Calculated properties

With QSGW, we obtain for tin selenohypodiphosphate (space group P2_1/c) (on the r2SCAN+rVV10 structure) a computed direct band gap of 2.38 eV. In experiments on Sn2P2Se6 (P21/c), the band gap is 1.73 eV (single crystal).